Crystal; Symmetry; Case; Method; Remark; Result
InSb₃Se₆(010); P2₁/m; slab thickness = 8.2 Å; N12; -; ionization potential 4.9 eV
Ta2TiW3Mo10; Pmmm; -; MS1; doubtful: it includes the strain energy of another functional's geometry; enthalpy of formation -0.1 eV atom⁻¹
MnP-type SnPd(110); -; slab thickness = 6.6 Å; r²SCAN; -; surface formation energy 1.2 J/m^2
ZnPt₄Mg₃; C2/m; -; HSEsol; -; DOS near EF (about ±0.4 eV) 0.195 states/eV per atom
TlCs₂Cl₅(100); I4mm; slab thickness = 11.6 Å; HSE; -; E_vac − E_CBM 4.3 eV
Ag₄GeSb₃Te₈; R3̄m; Se dopant on a Te site (next to 3 Ag and 3 Sb), on 1 of 16 sublattice sites; HSE; -; substitutional energy -0.1 eV
CdZn₃S₄; Pm; -; SevenNet-l3i5 (machine-learned potential); -; V/N 22 Å^3/atom
Cr₂Ti₂CN₃(112̄0); R3̄m; slab thickness = 5.9 Å; r²SCAN; -; net spin moment 0.5 μ_B/atom
Nb₂YBa₃O₉; P3̄m1; -; HSE; -; DOS near EF (about ±0.4 eV) 0.213 states/eV per atom
FeMn₃B₄; Pm; -; r²SCAN; -; compression modulus 238 GPa
B11 TiAu; P4/nmm; Hf substituting for Au, 1 in 16; HSE; -; DOS near EF (about ±0.4 eV) 0.474 states/eV per atom
Pt₅Rh₂Ag₂; Imm2; -; PET-OMAD-S (machine-learned potential); -; "polycrystalline transverse sound velocity 2.053 km s⁻¹; Debye temperature derived from elastic moduli 279.2 K"
InCu(101̄0); P6/mmm; slab thickness = 10.7 Å; r²SCAN; -; workfunction 4.4 eV
Sc₃YSi₆Ge₆; Cm; -; r2SCAN+SOC; doubtful: it includes the strain energy of another functional's geometry; enthalpy of formation -0.4 eV atom⁻¹
TiTa₂C₂Si; I4mm; -; GGA-PBEsol; -; DOS near EF (about ±0.4 eV) 0.324 states/eV per atom
Zr₃HfS₆Se₂; P2/m; vanadium dopant on a Zr site (site 3 of 3), on 1 of 6 sublattice sites; r2SCAN+D3(BJ); -; "lattice parameter a 6.325 Å; lattice constant b 3.647 Å; lattice constant c 11.90 Å; average distance from the dopant site to its 6 nearest neighbors 2.484 Å; change in average atomic volume -2.414 %"
PbTi2O5; Pmmn; -; GGA-PBEsol; -; enthalpy of formation -2.6 eV atom⁻¹
TaAs₂(010); C2/m; slab thickness = 6.7 Å; r²SCAN; -; surface formation energy 1.7 J/m^2
Ta4V2Si5; C2/c; Ge substituting for Si (next to 3 Si, 5 Ta and 2 V), 1 in 20; LDA; -; DOS near EF (about ±0.4 eV) 0.552 states/eV per atom
TbB₁₂; Fm3̄m; -; HSE; doubtful: the run may have ended in a false, metastable or unconverged electronic or spin state; "DOS near EF (about ±0.4 eV) 0.188 states/eV per atom; maximum atom-resolved spin moment 6.340 μB"
NbTaC; P3m1; -; r²SCAN; -; "lattice parameter a 3.121 Å; lattice constant c 24.82 Å"
Bi₂Na₂KRb₃; P3m1; -; optB88-vdW; -; calculated highest occupied to lowest unoccupied eigenvalue gap 0.000 eV
W₃NbSe₆Te₂; Pm; neutral missing W atom (site 3 of 3), 24-atom host supercell, chemical potentials taken from the elemental phases; HSE; doubtful: it includes the strain energy of another functional's geometry; formation energy 4.1 eV
NiMoSrP₂; I4̄m2; neutral C in an interstitial position, 25-atom host supercell, chemical potentials taken from the elemental phases; GGA-PBEsol; -; formation energy 1.1 eV